{"formula": "substrate-free HfO2 film 4 cation layers thick, cut parallel to the (001) plane of the tetragonal P42/nmc crystal", "case": "2 O removed from each face of the 25 Å² slab cell with 2 F added for each one, indexed using cell edges of 3.6, 3.6 and 5.2 Å", "xc": "r²SCAN+rVV10", "remark": "not checked against measurements; the film left that phase as it relaxed, and what it became depends on the search; the bare film is only metastable", "ΔE_rxn per O exchanged for 2 F (clean-slab reference, HF consumed, H2O formed, negative if favored) [eV]": -2.554}
{"formula": "Ni solute at the bcc Mo Σ3 (110) twist boundary", "case": "substitutional solute on the Mo site, 1.19 atoms nm⁻²", "xc": "DFT-r2SCAN", "minimum Ni–Mo separation [Å]": 2.64, "Bader charge of the Ni solute [e]": -0.51, "segregation-induced normal expansion of the grain boundary, relative to the undecorated boundary [Å]": -0.04}
{"formula": "β-Si3N4(0001) with 6.0 NH2/nm² and 6.0 NH/nm²", "case": "band of the free N-H stretch of hydrogen-bonded NH2 bonded to Hf and Si (one mode per cell) at the reacting site after the step N-H* + Hf(OMe)4 → N-Hf(OMe)3* + MeOH, lateral cell size 1.5 nm²", "xc": "DFT-PBEsol", "remark": "not checked against measurements; the product may have lower forms", "infrared band strength per cell for out-of-plane polarisation [km/mol]": 0.2}
{"formula": "(101) surface of α-cristobalite SiO2 with 4.9 Q³ silanols/nm²", "case": "band of the O-H stretch of weakly hydrogen-bonded OH bonded to Si (the lower in wavenumber of 2 such; one mode per cell) at the reacting site before the step O-SiMe3* + AlMe2(OiPr) → O-AlMe(OiPr)* + SiMe4 (earlier: SiMe3(NMe2) binds at O-H and loses NMe2 as HNMe2), lateral cell size 1.6 nm²", "xc": "r²SCAN+rVV10", "remark": "such values missed their lab check in r2SCAN+rVV10", "vibrational frequency in the harmonic approximation [cm-1]": 3695, "harmonic vibrational frequency upon H-to-D isotopic substitution [cm-1]": 2691}
{"formula": "OH-terminated α-Al2O3(1-102) with 4.1 terminal OH nm⁻² and 4.1 bridging OH nm⁻²", "case": "band of the O-H stretch of hydrogen-bonded OH bonded to three Al (the 3rd highest in wavenumber of 3 such; one mode per cell) at the reacting site after the step O-H* + SiMe3(NMe2) → O-SiMe3* + HNMe2, lateral cell size 1.2 nm²", "xc": "rev-vdW-DF2", "remark": "such values missed their lab check in r2SCAN+rVV10; the product may have lower forms", "vibrational frequency in the harmonic approximation [cm-1]": 2643}
{"formula": "Sb-substituted R3m InGaZnO4 (Zn-site fraction 4%, dopant density 4.9×10²⁰ cm⁻³)", "case": "crystalline, separate Ga and Zn layers, periodic dopants (q = 0, site sym. m), undoped r2SCAN cell, w/o SOC", "xc": "TASK on r²SCAN geometries", "remark": "the same calculation in HSE06 missed its lab check", "calculated change in Eg on adding as many electrons to the undoped host in jellium [eV]": -0.011, "upward shift of the absorption onset energy (pristine host, same electron density, uniform neutralising background) [eV]": 0.714, "optical effective mass for the same electron doping modelled by a uniform neutralising background instead of dopants [m_0]": 0.367, "Drude plasma frequency of the pristine host with the same electron concentration and a uniform compensating background [eV]": 1.36}
{"formula": "the reaction CH3CHCH2* → CH2CHCH2* + H* on Al/Cu-terminated θ-CuAl2(101)", "xc": "rev-vdW-DF2", "carbon-hydrogen distance in the activated complex (bond being broken) [Å]": 1.76, "transition-state imaginary-mode wavenumber with immobile slab atoms, sign dropped [cm-1]": 340, "net atomic Bader charges summed over the adsorbate in the transition state [e]": -0.60, "ZPE difference between transition state and initial state [eV]": -0.15}
{"formula": "bare, unpassivated (001) surface of the C54 polymorph of TiSi2", "case": "surface Ti atom (bonded to 8 Si, and to Cl and Mo of the adsorbate; 0.1 Å above the adsorbate-free surface's top heavy atom) beside reacted MoOCl4 (split into Cl2Mo (on Si and Ti), O (on Si and Ti) and 2 × Cl (on Ti)), coverage = 0.64/nm2", "xc": "PBEsol ΔSCF on r²SCAN+rVV10 geometries", "remark": "its lab check passed, but had no case like this; the thin slab distorts; the surface is metastable, as it has a lower form; its calibration, in a metal, may not carry over; other products may be lower", "binding energy of the Ti 2p3/2 photoemission line (zero at the Fermi level, calibrated using one measured line) [eV]": 454.00}
{"formula": "bixbyite In2O3", "sg": "Ia-3, #206", "case": "N_O–Mg_In center, charge +1, spin 1/2, on the In site with 6 O at a mean 2.19 Å, about C1 symmetry, nucleus: O with 1 Mg at 2.03 Å and 3 In at 2.13 to 2.23 Å, 3.16 Å from the atom with the most spin", "xc": "DFT-HSE06", "p contribution to the site's PAW-sphere spin magnetisation [electrons]": 0.016}
{"formula": "non-crystalline In–Ga–Zn oxide with [In]:[Ga]:[Zn] = 2:3:1", "case": "metal atom (of those within 4 Å) whose 1s level changes most at an O vacancy (charge +2)", "xc": "HSE06 ΔSCF on r²SCAN geometries", "remark": "not checked against measurements; a learned potential made the glass; some sites include a lasting rearrangement of the glass", "1σ width of the Ga 2p core-level shift (CLS) distribution for the 18 sites where that species is Ga [eV]": 0.41, "1σ width of the In 3d core-level shift (CLS) distribution for the 14 sites where that species is In [eV]": 0.38, "1σ width of the Zn 2p core-level shift (CLS) distribution for the 4 sites where that species is Zn [eV]": 0.44}
{"formula": "CH3CHC(ads) → CH2CHC(ads) + H(ads) on Al/Cu-terminated η2-CuAl(001) in the b < c < a axis setting", "xc": "rev-vdW-DF2", "remark": "the barrier may be too low, as DFT didn't follow the whole path", "carbon-hydrogen distance in the activated complex (bond being broken) [Å]": 1.98, "transition-state imaginary-mode wavenumber with immobile slab atoms, sign dropped [cm-1]": 222, "net atomic Bader charges summed over the adsorbate in the transition state [e]": -1.88, "ZPE difference between transition state and initial state [eV]": -0.15}
{"formula": "Ru", "sg": "P63/mmc", "case": "randomly placed Pd atoms on Ru sites, 3.1 per 100 lattice sites", "xc": "DFT-PBEsol", "typical dNN(Pd–Pd) [Å]": 3.71, "typical separation of Pd from its nearest Ru neighbour [Å]": 2.65, "typical dNN(Ru–Ru) [Å]": 2.61}
{"formula": "4H-SiC", "sg": "P6_3mc, #186", "case": "P_Si–Al_Si center, polytype 4H, defect charge 0, local symmetry C1", "xc": "RPBE at r²SCAN's lattice", "interatomic distance d_P–C from the defect P, averaged over 4 adjacent C atoms [Å]": 1.818}
{"formula": "vitreous Zn2SiO4", "case": "reaction Si-O + NH3 → Si-NH2 + H-O of one molecule with one Si-O bond, for one 1.63 Å Si–O bond chosen for a low-energy transition state, attacked Si bonded to 4 O, leaving O bonded to 1 Si and 2 Zn at 112° and 141° to that bond", "xc": "PBE0-D3(BJ) on r²SCAN+rVV10 geometries", "remark": "a learned potential made the glass; the attacked bond doesn't fully break", "calculated band gap Eg at Γ for the transition structure [eV]": 4.03, "calculated Γ–Γ gap of the periodic cell in the product configuration [eV]": 4.92}
{"formula": "Br-terminated Si(100)-(2×1) (one Br per dimer atom)", "case": "one impact of a neutral 25 eV Ne atom, impinging along the normal, aimed 0.1 Å from the highest Si, with the line 0.77 Å from an Br atom 2.1 Å over the top and 0.10 Å from an Si atom in the top level, surface at 0 K", "xc": "r²SCAN+rVV10 on r²SCAN geometries", "remark": "not checked against measurements; one trajectory, not a mean", "residual energy change ΔE (relaxed slab and departed species at rest minus unperturbed slab and free projectile) [eV]": 3.02}
{"formula": "AlN(10-10), with one NH2 on each top Al and one H on each top N", "case": "band of the antisymmetric N-H stretch of NH2 bonded to Al and Hf (one mode per cell) at the reacting site before the step N-H* + N-Hf(NH2)3* → (N)2Hf(NH2)2* + NH3 (earlier: HfCl4 binds at N-H and loses Cl as HCl, then NH3 replaces the grafted group's Cl with NH2, releasing HCl (three times)), 0.9 nm² cell", "xc": "rev-vdW-DF2", "avg. bond length (stretching bonds) [Å]": 1.027}
{"formula": "amorphous In-Ga-Zn oxide (In:Ga:Zn = 3:2:1)", "case": "O atom (of a hydroxyl; neighbours Zn at 2.01 Å (which has 5 O), Zn at 2.09 Å (6 O), Zn at 2.40 Å (6 O); H at 0.965 Å; 0.97 Å from the defect) at interstitial H (charge -1; as a hydroxyl; nearest metals Zn at 2.4 Å, Zn at 2.6 Å, Ga at 2.7 Å, In at 2.7 Å and In at 3.0 Å)", "xc": "HSE06 on r²SCAN geometries", "remark": "such values missed their lab check; a learned potential made the glass; metals trap two of the electrons, and in HSE06 such forms are almost never as stable as charge +1; includes a lasting rearrangement of the glass", "¹⁷O quadrupolar coupling constant C_Q [MHz]": -6.48, "EFG asymmetry parameter η": 0.30}
{"formula": "gas-phase dissociative ionization e⁻ + GaMe2(SMe) → GaMe2 + SMe⁺ (rearranged) + 2 e⁻", "xc": "ωB97M-V//ωB97X-D3(BJ)", "remark": "not checked against measurements", "thermodynamic threshold (T = 0 K) [eV]": 11.42}
{"formula": "monoclinic ZrO2", "case": "Nb_Zr–C_O center, charge -2, spin 1/2, on the O site with 4 Zr at a mean 2.21 Å, about C1 symmetry, nucleus: Zr with 7 O at 2.06 to 2.27 Å, 3.46 Å from the atom with the most spin", "xc": "DD-PBE0 on HSE06 geometries", "N↑ − N↓ in the atom's Voronoi cell [electrons]": 0.006}
{"formula": "vitreous SnO2", "case": "one H2 molecule, most favorable site in one cell, center to nearest glass atom 1.55 Å before insertion, shortest contact after insertion 2.14 Å for H–O", "xc": "PBE0-D3(BJ) on r²SCAN+rVV10 geometries", "remark": "not checked against measurements; a learned potential made the glass; bonds of the glass change; for the intact gas, which may also react with the glass", "E(host + dissolved gas) − E(host) − E(free gas) [eV]": 0.06}
{"formula": "adsorbate-free Ni(111)", "case": "N atom (in C2H6N; bonded to 2 C, and to 2 Ni of the surface) of the adsorbed product of the step Ti(NMe2)4 → Ti(NMe2)3* + NMe2*, coverage = 1.20/nm2", "xc": "r²SCAN on r²SCAN+rVV10 geometries", "remark": "the product may have lower forms", "ground-state Bader charge of N [e]": -1.11, "net Bader charge of the core-ionized nitrogen atom, core-hole charge included [e]": -1.15, "adsorbate's uptake of Bader electrons in response to core ionisation (overstates the charge transfer)": 0.70}
{"formula": "two-step thermal ALD of Pt on Pt(111), with a Pt(CH3)2(CO)2 dose followed by a 1,3-cyclohexadiene dose", "case": "doses: 10 Pa for 2 s then 100 Pa for 10 s, with 5 s purges, chd: 1,3-cyclohexadiene", "xc": "a mean-field microkinetic model on RPBE//rev-vdW-DF2 (worse than guessing on published processes)", "remark": "this model missed its lab check; the model has no sink for the precursor's carbon, so any that stays limits growth; self-limited growth, with solid C favoured", "net GPC (Pt, 100 °C) [atoms/nm²]": 0.18}
{"formula": "V_O + S near the interface of a-SiO2 on a-InGaZnO4", "case": "a-SiO2 side of interface 1, d = 1.6 Å", "xc": "DFT-HSE06", "remark": "one site in one model; a metastable level; this method missed its lab check", "Et − Ev (+2/+1), a-InGaZnO4 [eV]": 1.32, "Et − Ev (+1/0), a-InGaZnO4 [eV]": 0.62}
{"formula": "loss of one H atom from adsorbed C2H6 to the surface, forming C2H5* and H*, on Si-terminated Mo5Si3(110)", "xc": "optB88-vdW//rev-vdW-DF2", "remark": "not checked against measurements", "surface reaction energy ΔE, each adsorbate in its own cell [eV]": -0.23}